Computed values

crystal, system, theory, remark, initial-state In 1s core-level binding energy shift relative to the In average in the defect-free film [eV], initial-state ΔBE(In 1s) vs. the same atom without the defect [eV]
amorphous InGaZnO4 quenched at 270 K/ps, "In atom (bonded to 5 O; 3.47 Å from the defect) at an O vacancy holding one H (charge +1; as H on metal; the missing O was bonded to 2 In and 2 Zn; nearest metals Zn at 2.0 Å, Zn at 2.0 Å, In at 2.1 Å, Zn at 3.2 Å and Ga at 3.3 Å)", DFT-r2SCAN, "not checked against measurements; a learned potential made the glass; includes a lasting rearrangement of the glass; without the cell's charged background, about 0.2 eV higher per unit of positive charge; with the core hole its sign may differ", 0.11, 0.06
amorphous In2O3, "In atom (bonded to 5 O; to 7 O without the defect; 2.38 Å from the defect) at interstitial H (charge -1; as a hydroxyl; nearest metals In at 2.4 Å, In at 2.5 Å, In at 2.6 Å, In at 2.8 Å and In at 3.1 Å)", DFT-r2SCAN, "not checked against measurements; a learned potential made the glass; the structure isn't a minimum in HSE06; metals trap two of the electrons, and in HSE06 such forms are almost never as stable as charge +1; includes a lasting rearrangement of the glass; without the cell's charged background, about 0.2 eV higher per unit of positive charge; with the core hole its sign may differ", 0.29, 0.10
amorphous oxide of In and Zn in the atomic ratio 1:1, "In atom (bonded to 4 O and 1 H; to 4 O without the defect; 2.31 Å from the defect) at interstitial H (charge -1; as H on metal; nearest metals Zn at 1.6 Å, In at 2.1 Å, In at 2.3 Å, Zn at 2.6 Å and Zn at 3.1 Å)", DFT-r2SCAN, "not checked against measurements; a learned potential made the glass; usually not the lowest form at this charge; includes a lasting rearrangement of the glass; without the cell's charged background, about 0.2 eV higher per unit of positive charge; with the core hole its sign may differ", 0.10, 0.04
amorphous In-Ga-Zn oxide (In:Ga:Zn = 5:1:3), "In atom (bonded to 6 O; to 5 O without the defect; 2.60 Å from the defect) at an O vacancy (charge +2; the missing O was bonded to 3 In and 1 Ga; nearest metals In at 2.3 Å, In at 2.3 Å, Ga at 2.5 Å, In at 2.6 Å and In at 3.4 Å)", DFT-r2SCAN, "not checked against measurements; a learned potential made the glass; without the cell's charged background, about 0.2 eV higher per unit of positive charge; with the core hole its sign may differ", 0.29, 0.14